Q: What does r2SCAN give for Sr<sub>2</sub>Pt<sub>3</sub>Ga<sub>5</sub> (space group #72)?
A: The interband part of Im ε(ω) at a photon energy of 3 eV is 9.4 and the interband part of Im ε(ω) at a photon energy of 5 eV is 7.7.

Task: estimate the r2SCAN result for TaNi2Rh (space group Amm2).
Answer: mean Ta Bader volume 12.5 Å³, mean Ni Bader volume 11.8 Å³ and mean Rh Bader volume 15.4 Å³

Task: estimate the r2SCAN result for La<sub>6</sub>Pt<sub>3</sub>Te (space group #11).
Answer: ρλ along the worst axis 63.0 ×10⁻¹⁶ Ω m²

Task: estimate the r2SCAN result for LuFe<sub>4</sub>Al<sub>8</sub> (space group #139).
Answer: ρλ along the worst axis 26.6 ×10⁻¹⁶ Ω m² and current spin polarization 15 %